DFT results

Crystal, Space group, Functional, Result
B4N3P, Pm, PBEsol, longitudinal speed of sound in a polycrystal 13.82 km/s; transverse speed of sound in a polycrystal 8.859 km/s; elastic Debye temperature 1496 K
Ta4MoPd, P4/mmm, MACE-MPA-0 (machine-learned potential), bulk modulus 226 GPa